formula  symmetry  case  functional  remark  result  lab value
rhombohedral La3O4HSe  R-3m  (0001) surface  band alignment in G0W0 (on r2SCAN's bands)  -  IP (G0W0, most stable surface) 3.92 eV; depth of the G0W0 quasiparticle conduction band edge below the vacuum level -0.39 eV  -
rhombohedral SrBaO2  R-3m  (10-14) surface  G0W0@r2SCAN, with the vacuum from r2SCAN  -  IP (G0W0, most stable surface) 4.80 eV; depth of the G0W0 quasiparticle conduction band edge below the vacuum level 0.18 eV  -
orthorhombic ScMgCsSe3  Cmcm  (010) surface  band alignment in G0W0 (on r2SCAN's bands)  -  IP (G0W0, most stable surface) 4.21 eV; depth of the G0W0 quasiparticle conduction band edge below the vacuum level 0.65 eV  -
orthorhombic LiCsO  Pnma  (001) surface  band alignment in G0W0 (on r2SCAN's bands)  -  IP (G0W0, most stable surface) 3.34 eV; depth of the G0W0 quasiparticle conduction band edge below the vacuum level -1.08 eV  -
tetragonal Ca2GeSiN4  I-4  (110) surface  band alignment in G0W0 (on r2SCAN's bands)  -  IP (G0W0, most stable surface) 5.82 eV; electron affinity χ of the lowest-energy surface from G_0W_0 0.37 eV  -
orthorhombic Mo2SmTlO8  Pbcn  (010) surface  band alignment in G0W0 (on r2SCAN's bands)  4f levels left out  IP (G0W0, most stable surface) 7.80 eV; depth of the G0W0 quasiparticle conduction band edge below the vacuum level 2.54 eV  -
trigonal SrK2O2  P-3m1  (0001) surface  band alignment in G0W0 (on r2SCAN's bands)  -  IP (G0W0, most stable surface) 2.74 eV; depth of the G0W0 quasiparticle conduction band edge below the vacuum level -1.16 eV  -
monoclinic MgBe3C4O12  C2  (10-2) surface  band alignment in G0W0 (on r2SCAN's bands)  a learned potential puts a cut that couldn't be used 0.06 J/m² lower  IP (G0W0, most stable surface) 11.33 eV; electron affinity χ of the lowest-energy surface from G_0W_0 1.44 eV  -
Na2SrO2  P-3m1  (0001) surface  band alignment in G0W0 (on r2SCAN's bands)  -  IP (G0W0, most stable surface) 4.21 eV; depth of the G0W0 quasiparticle conduction band edge below the vacuum level -1.03 eV  -
orthorhombic CsBa3CN5F4  Cmme  (001) surface  band alignment in G0W0 (on r2SCAN's bands)  -  IP (G0W0, most stable surface) 3.39 eV; depth of the G0W0 quasiparticle conduction band edge below the vacuum level -2.23 eV  -
KI  Pm-3m  (110) surface  band alignment in G0W0 (on r2SCAN's bands)  about 0.4 eV more on a face of like energy  IP (G0W0, most stable surface) 6.98 eV; electron affinity χ of the lowest-energy surface from G_0W_0 1.24 eV  KI (Fm-3m): ionisation energy 7.3 eV (photoemission threshold), electron affinity 1.1 eV
rhombohedral LaY2O4HSe  R-3m  (0001) surface  band alignment in G0W0 (on r2SCAN's bands)  -  IP (G0W0, most stable surface) 3.58 eV; depth of the G0W0 quasiparticle conduction band edge below the vacuum level -0.69 eV  -
Li2SrS2  P-3m1  (0001) surface  band alignment in G0W0 (on r2SCAN's bands)  -  IP (G0W0, most stable surface) 5.98 eV; electron affinity χ of the lowest-energy surface from G_0W_0 0.74 eV  -
rhombohedral Ca3TeO6  R-3  (11-20) surface  band alignment in G0W0 (on r2SCAN's bands)  from the mean of two faces 0.8 eV apart; about 1.5 eV less on a face of like energy  IP (G0W0, most stable surface) 7.15 eV; electron affinity χ of the lowest-energy surface from G_0W_0 1.12 eV  -
K2Mo3S13  P31m  (10-10) surface  band alignment in G0W0 (on r2SCAN's bands)  a learned potential puts a cut that couldn't be used 0.07 J/m² lower  IP (G0W0, most stable surface) 5.93 eV; depth of the G0W0 quasiparticle conduction band edge below the vacuum level 3.16 eV  -
rhombohedral HfLa6PbO12  R-3  (10-11) surface  band alignment in G0W0 (on r2SCAN's bands)  about 0.7 eV more on a face of like energy  IP (G0W0, most stable surface) 4.91 eV; depth of the G0W0 quasiparticle conduction band edge below the vacuum level 0.21 eV  -
orthorhombic HgNH2Cl  Pmma  (001) surface  band alignment in G0W0 (on r2SCAN's bands)  about 0.5 eV less on a face of like energy  IP (G0W0, most stable surface) 7.57 eV; depth of the G0W0 quasiparticle conduction band edge below the vacuum level 2.81 eV  -
tetragonal Ba12SrO20  I4/mmm  (001) surface  G0W0@r2SCAN, with the vacuum from r2SCAN  from the mean of two faces 1.0 eV apart; the crystal distorts in a learned potential  IP (G0W0, most stable surface) 4.44 eV; depth of the G0W0 quasiparticle conduction band edge below the vacuum level 0.86 eV  -
LuYO3  P63/mmc  (10-12) surface  band alignment in G0W0 (on r2SCAN's bands)  about 1.7 eV less on a face of like energy; a learned potential puts a cut that couldn't be used 0.26 J/m² lower  IP (G0W0, most stable surface) 7.33 eV; electron affinity χ of the lowest-energy surface from G_0W_0 2.00 eV  -
monoclinic SrSiN2  P2_1/c  (100) surface  band alignment in G0W0 (on r2SCAN's bands)  -  IP (G0W0, most stable surface) 3.33 eV; depth of the G0W0 quasiparticle conduction band edge below the vacuum level -1.25 eV  -
monoclinic GaZnAgS3  Cm  (010) surface  band alignment in G0W0 (on r2SCAN's bands)  -  IP (G0W0, most stable surface) 6.54 eV; depth of the G0W0 quasiparticle conduction band edge below the vacuum level 4.39 eV  -
rhombohedral K6MgTa2P6O24  R-3  (0001) surface  band alignment in G0W0 (on r2SCAN's bands)  -  IP (G0W0, most stable surface) 7.52 eV; electron affinity χ of the lowest-energy surface from G_0W_0 0.51 eV  -